Simulation summary

Formula	Symmetry	Case	Method	Remark	Result	experimental value
YScN2	Pmmm, #47	-	SCAN	doubtful	effective mass of electrons 0.22 mₑ	-
(101)-oriented TaNbC2 surface	I41/amd, #141	slab thickness = 8.0 Å	HSE	-	calculated VBM–CBM gap 0.00 eV	-
YWC2	Pnma	-	mTASK	-	electronic DOS in a window of about ±0.4 eV centered on the Fermi energy 0.278 states/eV per atom	-
HfTi4C5	I4/m, #87	-	HSE	-	electronic DOS in a window of about ±0.2 eV centered on the Fermi energy 0.100 states/eV per atom	-
Cd2Hg3S2Te3	Cm, #8	-	r²SCAN	-	unit-cell edge length c 18.38 Å; density ρ 6.739 g/cm3; average nearest-neighbor distance 2.684 Å; average distance from Cd to its 4 nearest neighbors 2.681 Å	-
Li2Sn2Se3	P-1, #2	Ga(Sn), 1/10 substitution	optB88-vdW	doubtful: it includes the strain energy of another functional's geometry	substitution energy E_sub 0.61 eV	-
(001)-oriented NbMo2 surface	I4/mmm, #139	slab thickness = 4.8 Å	HSE	-	electronic DOS in a window of about ±0.2 eV centered on the Fermi energy 1.416 states/eV per atom	-
CoCu3	P-6m2	-	MACE-MPA-0 (machine-learned potential)	-	atomic volume 11.7 Å3/atom	-
Zr6GaO	R-3, #148	-	DFT-LDA	-	electronic DOS in a window of about ±0.4 eV centered on the Fermi energy 0.916 states/eV per atom	-
Ca2MgWN4	Pmn21	-	HSE	-	calculated smallest direct gap 3.856 eV	-
NbSnS3Se	P3m1, #156	P(S) (site 6 of 6), 1/18 substitution	r2SCAN+D3(BJ)	-	substitution energy E_sub 1.40 eV	-
MgMnP	P4/nmm, #129	-	HSE	-	electronic DOS in a window of about ±0.4 eV centered on the Fermi energy 0.152 states/eV per atom; spin polarisation in the vicinity of the Fermi level -91.22 %; largest on-site spin moment 3.961 Bohr magnetons	-
Zr4NiPd3Bi4	Fmm2, #42	-	rev-vdW-DF2	-	atomic volume 23.7 Å3/atom	-
Cr2MnPd9	P4/mmm, #123	Zn(Pd) (site 3 of 4), 1/36 substitution	GGA-PBEsol	doubtful	total magnetization of the cell 37.83 Bohr magnetons	-
MgZn6O7	Imm2, #44	Va(O)[0] (site 2 of 4), 28-atom supercell, referenced to the pure elements	optB88-vdW	doubtful: it includes the strain energy of another functional's geometry	E_form 4.86 eV	-
(100)-oriented PtNi4Cu4 surface	I4/mmm, #139	slab thickness = 3.8 Å	r²SCAN	-	WF 4.33 eV	-
Zr2CoGe	Pmc21	-	GGA-PBEsol	-	atomic volume 17.2 Å3/atom	-
RhPt2	I41/amd, #141	-	PET-MAD-S 1.6 (machine-learned potential)	-	atomic volume 14.8 Å3/atom	-
Hf3Ta2NbC6	P3m1, #156	Zr(Hf) (site 2 of 3), 1/9 substitution	OFR2	doubtful: it includes the strain energy of another functional's geometry	substitution energy E_sub 0.22 eV	-
Zr5P2Se4	C2/m, #12	P(Zr)[0] (site 3 of 3), 33-atom supercell	rev-vdW-DF2	-	electronic DOS in a window of about ±0.4 eV centered on the Fermi energy 0.351 states/eV per atom	-
RhPt	I41/amd	(110) surface, 5.4 Å film	rev-vdW-DF2	-	WF 5.38 eV	-
NaAg3S2	Fd-3m, #227	-	GGA-PBEsol	-	heat of formation -0.35 eV/atom	-
Y2Ni3ZnGa4	P-4m2, #115	Ni(Y)[0], 30-atom supercell, referenced to the pure elements	r2SCAN+rVV10	doubtful: it includes the strain energy of another functional's geometry	E_form 4.20 eV	-
antiperovskite K3OI	-	S(I), 1/7 substitution	r²SCAN	-	total magnetization of the cell 1 Bohr magnetons; largest on-site spin moment 0.137 Bohr magnetons	-
TiNb2Sn	F-43m, #216	-	MACE-MPA-0 (machine-learned potential)	-	VRH shear modulus G 34.82 GPa; VRH Young's modulus 97.42 GPa; elastic tensor component C11 185.2 GPa; elastic tensor component C12 148.6 GPa; elastic tensor component C44 53.43 GPa; ν_VRH 0.399	-
SnGe5	P63mc, #186	P(Ge) (site 4 of 5), 1/40 substitution	GGA-PBEsol	doubtful	substitution energy E_sub 0.42 eV	-
MgSc2Ni	P4/mmm, #123	-	GGA-PBEsol	-	heat of formation -0.28 eV/atom	-
(100)-oriented LaPtGe3 surface	P2/m, #10	slab thickness = 8.5 Å	r²SCAN	-	surface formation energy 1.08 J/m2	-
(100)-oriented PtAg3 surface	I4/mmm, #139	slab thickness = 4.0 Å	HSE	-	electronic DOS in a window of about ±0.2 eV centered on the Fermi energy 0.347 states/eV per atom	-
(001)-oriented CaInF6 surface	Fm-3m, #225	slab thickness = 4.3 Å	r²SCAN	-	WF 9.66 eV	-
PtGe2 (platinum digermanide)	Fm-3m, #225	(311) facet, slab thickness = 9.0 Å	HSE	-	calculated VBM–CBM gap 0.00 eV	bulk PtGe2 (Pnnm): band gap = 0 eV (metallic, no gap)
K2Pb2O3	I213, #199	-	HSE	-	calculated largest spacing between adjacent energy levels near the Fermi level 2.357 eV; calculated E_gap (HOMO-LUMO) 2.357 eV	-